Computed values

r²SCAN run on Ga2YLa (space group Fm-3m) finished: reflectance at 450 nm = 62 %, reflectance at 550 nm = 62 %, reflectance at 633 nm = 64 %, reflectance at 650 nm = 64 %